First-principles data

Crystal, Symmetry, Method, E_vac − EF [eV]
Ta5Mo (102) surface, P4/mmm, r2SCAN+rVV10, 4.54